Computed values

With finite-field PBEsol, we obtain for those unreacted Si-H bonds that were held in place (9 per cell) around the step GeH3* → GeH* + H2(g) (at two bonded surface atoms (Si-GeH3 and Si-H)) on Si(110) with adsorbed H covering the rest of the surface (cell area 1.3 nm²) (remark: not checked against measurements; the product may have lower forms; each bond is taken as a local mode) an integrated molar absorption coefficient summed over their IR stretching bands (after the step, field normal to the surface) of 51 km/mol.